Computed values

monoclinic Ni3Pt4CoSi4 (Pm, No. 6), -3% biaxial strain in the (001) plane | SevenNet-0 (machine-learned potential) | average volume per atom: 13 Å3/atom